r2SCAN ΔSCF predicts that a Ga atom (with a share of the trapped electrons; neighbours O at 1.80, 1.85 and 1.86 Å; nearest metal In at 2.63 Å; 3.66 Å from the defect) at interstitial H (charge -1; as a hydroxyl; nearest metals In at 2.6 Å, In at 2.6 Å, In at 2.6 Å, Ga at 2.8 Å and In at 2.9 Å) in amorphous indium-gallium oxide (2:1 In:Ga) (remark: not checked against measurements; a learned potential made the glass; it may ionize in a larger cell; metals trap two of the electrons, and in HSE06 such forms are almost never as stable as charge +1; without the cell's charged background, about 0.2 eV higher per unit of positive charge) has a Ga 2p binding energy relative to the average for gallium in the defect-free film of -0.56 eV.
HSE predicts that N on O's site near the interface of SiO2 on the polar faces of Al0.25Ga0.75N (5.5 Å into the amorphous SiO2 from interface 2, the N face, (000-1), of Al0.25Ga0.75N against SiO2, at a site bonded to 2 Si) (remark: one site in one model) has a net magnetic moment (spin only) in charge state +2 of 1 Bohr magnetons, a N–O bond length, the shortest bond of the N atom, in charge state +2 of 1.303 Å, an IAO partial charge on N (charge state +2) of -0.34 e and a largest local magnetic moment by Hirshfeld analysis, on N, charge state +2 of 0.52 Bohr magnetons.
RPBE-D3//r2SCAN+rVV10 gives O3 on the fluorinated (001) surface of monoclinic ZrO2 carrying 7.5 bridging F atoms per nm² (coverage 0.93 per nm², intact) (remark: not checked against measurements) an adsorption energy (negative if bound) of -0.28 eV.
r2SCAN molecular dynamics predicts that one impact of a neutral 25 eV Ar atom on initially bare TiN(100), after 5.6 exchanges per nm² of N for O (incident along the normal, aimed at a point 0.1 Å from the highest Ti atom, on a line that passes 0.10 Å from Ti 0.2 Å below the top and 1.94 Å from N at the top, slab at 0 K, depths below the host's highest atom, negative above it) (remark: one trajectory, not a mean) has a slab kinetic energy at 171 fs of 9.26 eV and a slab kinetic energy at 334.9 fs of 6.12 eV.
HSE gives the N_O–Al_Zr pair in hafnium zirconate (space group Pc) (polar orthorhombic phase, Hf and Zr in alternate (001) planes, charge +3, spin 1/2, on the O site with 1 Hf and 2 Zr at a mean 2.11 Å, about C1 symmetry, nucleus: Hf with 7 O at 2.10 to 2.25 Å, 3.17 Å from the atom with the most spin) (remark: the isotropic part lacks core polarization) a ¹⁷⁷Hf principal hyperfine coupling constant (smallest in magnitude) of 11.2 MHz, an intermediate-magnitude principal value of the ¹⁷⁷Hf hyperfine tensor of 11.4 MHz and a largest-magnitude principal value of the ¹⁷⁷Hf hyperfine tensor of 15.1 MHz.
optB86b-vdW gives the GaS/Ga2Te3 heterobilayer with polar α-In2Se3-type Ga2Te3 (2×2 on √3×√3 cells, rotated by 30°, the polar layer strained to fit, the polar layer's dipole towards GaS, which lies on its fourfold side) (remark: not checked against measurements) an electrostatic potential offset of the upper vacuum from the lower vacuum of 0.706 V.
r2SCAN+rVV10 gives the reaction C=C + HCl → C(Cl)-CH of one molecule with one C=C bond in hydrogenated amorphous carbon (a-C:H) with 36% H (modelled as C96H54) (at one 1.34 Å bond picked for a low transition state, with the attacked C bonded to 3 C, and the double bond's other C to 1 H and 2 C at angles of 110° and 126° to the bond) (remark: the glass is a bond-switching model) a zero-point contribution to the precursor-state energy (referenced to the gas-phase molecule and pristine glass) of 0.05 eV and a reaction-energy zero-point correction ΔZPE (free gas and pristine glass as reference) of 0.17 eV.
PBEsol ΔSCF on r2SCAN+rVV10 geometries gives an S atom (in C2H5S; bonded to C, and to 3 Ni of the surface) of reacted EtSH (split into C2H5S (on Ni) and H (on Ni)) on bare Ni(111) (coverage 1.20 per nm²) (remark: its lab check passed, but had no case like this; other products may be lower) a S 2p3/2 core-level binding energy relative to E_F (calibrated against one experimental peak) of 162.43 eV.
r²SCAN gives diffusion of the pair of substitutional S and a vacancy on Al sites along the coincidence interface of Al3Sc(111) with Ta-terminated WC-type TaN(0001) (matched at 1:4 surface cells, rotated by 0°, TaN strained by -1.6% and -1.6%) (remark: this method missed its lab check; an idealized interface) a migration barrier along [10-1] of 1.32 eV, a migration barrier along [-12-1] of 1.32 eV, a minimum migration barrier over directions, relative to the bulk value of -0.09 eV and a migration barrier in the easiest direction minus the bulk's, plus the segregation energy of -0.23 eV.
r2SCAN+rVV10 on rev-vdW-DF2 geometries gives an ordered monolayer of the amine C10H6F17N (R-NH2 → RNH2*, R = 1H,1H,2H,2H-perfluorodecyl) on bare tetragonal SrTiO3(001), SrO-ended (3.3 molecules per nm², 1 per cell) (remark: this kind of calculation missed its lab check; such changes were mostly too negative) a work function shift relative to the uncoated surface, from the vacuum potential step in the absence of band bending of -0.30 eV.
HSE gives Sb on Zn's site in ZnTe (space group F-43m) (net spin 1 μB at charge +2 and 0 μB at charge +1) a transition level ε(+2/+1) measured from the VBM of 0.11 eV and a transition level ε(+2/+1) measured down from the CBM of 2.13 eV.
ωB97M-V//r2SCAN+rVV10 predicts that the reaction Ga(acac)* + Cl* + Hacac(g) → Ga(acac)2* + HCl(g) at a top Ga atom (originally bonded to 3 N and 2 Cl) on GaN(0001) with three Cl for every four top Ga atoms (1.05 nm² cell) (remark: not checked against measurements; a state may be metastable; the polar slab has an unscreened field) has a reaction energy of ligand uptake of 2.80 eV.